Simulation summary

crystal  space group  system  theory  r_min(As–Zn), charge state q = -1 [Å]  displacement of As from the lattice site in charge state -1 [Å]
MgZn7Se8  F-43m  As on Mg's site, an ordered alloy  HSE06  2.51  0.84